First-principles data

Crystal, Case, Functional, Remark, ¹⁷O C_Q [MHz], Asymmetry parameter η of the electric field gradient tensor
InGaZnO4 in a low-density amorphous state at 4.75 g/cm³, "O atom (of a hydroxyl; neighbours Zn at 2.21 Å (which has 4 O), In at 2.26 Å (6 O), In at 2.43 Å (6 O); H at 0.973 Å; 0.97 Å from the defect) at interstitial H (charge +1; as a hydroxyl; nearest metals Zn at 2.6 Å, In at 2.6 Å, In at 2.7 Å, Ga at 3.3 Å and Ga at 3.6 Å)", LAK on r2SCAN geometries, such values missed their lab check; a learned potential made the glass; includes a lasting rearrangement of the glass, -5.67, 0.45